Computed values

beta-Ga2O3 (C2/m), F on O's site, charge +1, at a 3-fold site of O, Cs symmetry
functional: HSE06 at r2SCAN's lattice
minimum F-Ga bond distance at the defect site: 1.928 angstrom

(101) face of alpha-cristobalite SiO2 carrying 4.9 hydroxyls per square nanometre as single silanols, F atom (bonded to Ga; accepting an H bond from O; one of 2 alike) of intact adsorbed GaF3, surface concentration Γ = 0.61 nm⁻²
functional: r2SCAN+rVV10
length of the F–Ga bond: 1.76 angstrom
H-to-acceptor distance in the hydrogen bond received from oxygen: 1.73 angstrom
height relative to the topmost heavy atom of the surface before adsorption: 1.7 angstrom

InGaZnO4 (P2/m), interstitial F, Ga and Zn ordered in rows, charge -1, Cs symmetry
functional: HSE06 at r2SCAN's lattice
fluorine–gallium bond distance in the defect center: 1.958 angstrom